RbAgHCl3 [C2/m] by r2SCAN+rVV10 => number of electrons in occupied 3p states per Cl atom 5.6, occupied Cl 3p band center relative to the valence band maximum -2.26 eV
Ca2La2CuTi3O12 [P4/mmm] by r2SCAN+U => number of electrons in occupied 5d states per La atom 1.1, occupied La 5d band center relative to the valence band maximum -4.25 eV, number of electrons in occupied 4f states per La atom 0.2, occupied La 4f band center relative to the valence band maximum -3.20 eV, number of electrons in occupied 3d states per Cu atom 9.2, occupied Cu 3d band center relative to the valence band maximum -3.49 eV
La6Au2C [P21/c] by r²SCAN => number of electrons in occupied 5d states per La atom 2.1, occupied La 5d band centre relative to EF -1.50 eV, number of electrons in occupied 4f states per La atom 0.1, occupied La 4f band centre relative to EF -1.56 eV, number of electrons in occupied 5d states per Au atom 9.5, occupied Au 5d band centre relative to EF -4.96 eV
Mg3PdO2(BO3)2 [C2/m] by r²SCAN => number of electrons in occupied 4d states per Pd atom 7.9, occupied Pd 4d band center relative to the valence band maximum -3.66 eV, number of electrons in occupied 2p states per B atom 1.0, occupied B 2p band center relative to the valence band maximum -4.66 eV, number of electrons in occupied 2p states per O atom 5.1, occupied O 2p band center relative to the valence band maximum -3.14 eV
NaBeCrSe3 [Cmcm] by r²SCAN => number of electrons in occupied 3d states per Cr atom 4.7, occupied Cr 3d band center relative to the valence band maximum -2.06 eV, number of electrons in occupied 4p states per Se atom 4.7, occupied Se 4p band center relative to the valence band maximum -2.57 eV
C9H11N3O4 [P21] by r2SCAN+rVV10 => number of electrons in occupied 2p states per N atom 3.8, occupied N 2p band center relative to the valence band maximum -6.07 eV
Ag7Au4Sb [C2/m] by r²SCAN => number of electrons in occupied 5p states per Sb atom 3.7, occupied Sb 5p band centre relative to EF -3.82 eV
Au4In2Ga [Cmcm] by r²SCAN => number of electrons in occupied 4s states per Ga atom 1.6, occupied Ga 4s band centre relative to EF -5.84 eV, number of electrons in occupied 4p states per Ga atom 2.0, occupied Ga 4p band centre relative to EF -3.41 eV
NbV3Sn2C2 [P3m1] by r²SCAN => number of electrons in occupied 4d states per Nb atom 4.2, occupied Nb 4d band centre relative to EF -3.30 eV, number of electrons in occupied 3d states per V atom 3.9, occupied V 3d band centre relative to EF -2.55 eV, number of electrons in occupied 5s states per Sn atom 1.4, occupied Sn 5s band centre relative to EF -7.95 eV
cubic lanthanum titanium trioxide by r2SCAN+U => number of electrons in occupied 5d states per La atom 1.1, occupied La 5d band centre relative to EF -6.41 eV, number of electrons in occupied 4f states per La atom 0.3, occupied La 4f band centre relative to EF -3.75 eV, number of electrons in occupied 3d states per Ti atom 2.1, occupied Ti 3d band centre relative to EF -5.06 eV
Pt3Sb2S2 [I213] by r²SCAN => number of electrons in occupied 3p states per S atom 4.4, occupied S 3p band centre relative to EF -4.42 eV
MgCu2In [Fm-3m] by r²SCAN => number of electrons in occupied 3d states per Cu atom 9.8, occupied Cu 3d band centre relative to EF -3.51 eV, number of electrons in occupied 5s states per In atom 1.4, occupied In 5s band centre relative to EF -6.52 eV, number of electrons in occupied 5p states per In atom 3.3, occupied In 5p band centre relative to EF -3.36 eV
CuAgZn [P4/nmm] by r²SCAN => number of electrons in occupied 3d states per Cu atom 9.8, occupied Cu 3d band centre relative to EF -3.25 eV, number of electrons in occupied 4d states per Ag atom 9.9, occupied Ag 4d band centre relative to EF -5.07 eV, number of electrons in occupied 3d states per Zn atom 10, occupied Zn 3d band centre relative to EF -7.74 eV
Sr2Mg12Ag7 [P-6] by r²SCAN => number of electrons in occupied 4d states per Ag atom 9.9, occupied Ag 4d band centre relative to EF -5.34 eV
Mg2FeIr5B2 [P4/mbm] by r²SCAN => number of electrons in occupied 3d states per Fe atom 6.4, occupied Fe 3d band centre relative to EF -3.81 eV, number of electrons in occupied 5d states per Ir atom 8.1, occupied Ir 5d band centre relative to EF -3.29 eV, number of electrons in occupied 2p states per B atom 2.7, occupied B 2p band centre relative to EF -5.32 eV
Ag2InBi2 [P21/m] by r2SCAN+rVV10 => number of electrons in occupied 4d states per Ag atom 9.8, occupied Ag 4d band centre relative to EF -5.19 eV, number of electrons in occupied 5s states per In atom 1.5, occupied In 5s band centre relative to EF -5.26 eV, number of electrons in occupied 5p states per In atom 2.0, occupied In 5p band centre relative to EF -3.26 eV
Mg5Ga4 [C2/m] by r²SCAN => number of electrons in occupied 4s states per Ga atom 1.4, occupied Ga 4s band centre relative to EF -6.33 eV, number of electrons in occupied 4p states per Ga atom 3.1, occupied Ga 4p band centre relative to EF -2.72 eV
Sr2MnBr6 [P21/c] by r2SCAN+U+rVV10 => number of electrons in occupied 3d states per Mn atom 5.2, occupied Mn 3d band center relative to the valence band maximum -3.16 eV, number of electrons in occupied 4p states per Br atom 5.7, occupied Br 4p band center relative to the valence band maximum -1.94 eV
Sr2GaAlS5 [Cmc21] by r²SCAN => number of electrons in occupied 4s states per Ga atom 0.9, occupied Ga 4s band center relative to the valence band maximum -7.48 eV, number of electrons in occupied 4p states per Ga atom 1.7, number of electrons in occupied 3p states per Al atom 1.6, number of electrons in occupied 3p states per S atom 5.0, occupied S 3p band center relative to the valence band maximum -1.96 eV
LiB5O7(OH)2 [P21/c] by r²SCAN => number of electrons in occupied 1s states per H atom 0.4, occupied H 1s band center relative to the valence band maximum -6.37 eV, number of electrons in occupied 2p states per B atom 1.1, occupied B 2p band center relative to the valence band maximum -4.57 eV, number of electrons in occupied 2p states per O atom 4.9, occupied O 2p band center relative to the valence band maximum -2.85 eV
Co2Zn [C2/m] by r²SCAN => number of electrons in occupied 3d states per Co atom 7.9, occupied Co 3d band centre relative to EF -2.55 eV, number of electrons in occupied 3d states per Zn atom 10, occupied Zn 3d band centre relative to EF -7.75 eV
TlSnPS4 [Pna21] by r2SCAN+rVV10 => number of electrons in occupied 6s states per Tl atom 1.9, occupied Tl 6s band center relative to the valence band maximum -4.27 eV, number of electrons in occupied 6p states per Tl atom 0.9, number of electrons in occupied 5s states per Sn atom 1.9, occupied Sn 5s band center relative to the valence band maximum -5.02 eV, number of electrons in occupied 5p states per Sn atom 1.6
CsAuS [Cmcm] by r2SCAN+rVV10 => number of electrons in occupied 5p states per Cs atom 6.0, occupied Cs 5p band center relative to the valence band maximum -8.61 eV, number of electrons in occupied 5d states per Au atom 9.6, occupied Au 5d band center relative to the valence band maximum -3.49 eV, number of electrons in occupied 3p states per S atom 5.0, occupied S 3p band center relative to the valence band maximum -2.63 eV
Fr2KTaPo4 [I-42m] by r2SCAN+rVV10 => number of electrons in occupied 3p states per K atom 6.0, occupied K 3p band center relative to the valence band maximum -14.03 eV, number of electrons in occupied 5d states per Ta atom 3.7, occupied Ta 5d band center relative to the valence band maximum -1.65 eV, number of electrons in occupied 6p states per Po atom 4.7, occupied Po 6p band center relative to the valence band maximum -1.25 eV
Cr2MnFeN [P4/mmm] by r²SCAN => number of electrons in occupied 2p states per N atom 4.2, occupied N 2p band centre relative to EF -6.77 eV
TaNbRuPt [Pmmm] by r²SCAN => number of electrons in occupied 5d states per Ta atom 3.9, occupied Ta 5d band centre relative to EF -2.61 eV, number of electrons in occupied 4d states per Nb atom 4.2, occupied Nb 4d band centre relative to EF -2.56 eV, number of electrons in occupied 4d states per Ru atom 7.3, occupied Ru 4d band centre relative to EF -2.50 eV
Ba2Bi3 [P4/mbm] by r2SCAN+rVV10 => number of electrons in occupied 5p states per Ba atom 6.0, occupied Ba 5p band centre relative to EF -14.19 eV, number of electrons in occupied 6s states per Bi atom 1.9, occupied Bi 6s band centre relative to EF -10.71 eV, number of electrons in occupied 6p states per Bi atom 3.9, occupied Bi 6p band centre relative to EF -2.29 eV
double perovskite Sr2YMoO6 by r2SCAN+U => number of electrons in occupied 4d states per Y atom 1.3, occupied Y 4d band center relative to the valence band maximum -4.01 eV, number of electrons in occupied 4d states per Mo atom 3.5, occupied Mo 4d band center relative to the valence band maximum -4.97 eV, number of electrons in occupied 2p states per O atom 5.0, occupied O 2p band center relative to the valence band maximum -3.49 eV
Ba2In2Sb3 [C2/m] by r2SCAN+rVV10 => number of electrons in occupied 5p states per Ba atom 6.0, occupied Ba 5p band centre relative to EF -14.04 eV, number of electrons in occupied 5s states per In atom 1.3, occupied In 5s band centre relative to EF -5.53 eV, number of electrons in occupied 5p states per In atom 1.9, number of electrons in occupied 5s states per Sb atom 1.7
Ce6PuCoSn2 [Fm-3m] by r²SCAN => number of electrons in occupied 5p states per Sn atom 2.8, occupied Sn 5p band centre relative to EF -1.40 eV
NiZnSn [P4/nmm] by r²SCAN => number of electrons in occupied 5p states per Sn atom 3.2, occupied Sn 5p band centre relative to EF -3.34 eV
C3H3NO2S2 [P21/c] by r2SCAN+rVV10 => number of electrons in occupied 2p states per N atom 1.9, occupied N 2p band center relative to the valence band maximum -7.77 eV, number of electrons in occupied 3p states per S atom 3.7, occupied S 3p band center relative to the valence band maximum -3.15 eV